Calculated properties

[ωB97X-D3(BJ)] gaseous In(iPr-fmd)2, name: bis(N,N'-diisopropylformamidinato)indium: smallest indium–nitrogen internuclear separation (central atom to ligand) = 2.210 Å, longest center-to-ligand In–N distance = 2.346 Å, minimum bond angle θ(N–In–N) = 59 °, largest ∠N–In–N = 150 °
[PBE0-D3(BJ)] gaseous In(NH2)2(NMe2): shortest In-N distance, centre to ligand = 2.014 Å, largest In-N separation between central In and a ligand N = 2.028 Å, IAO charge on the central In = 1.12 e, net atomic charge of the central indium atom by Bader partitioning = 1.61 e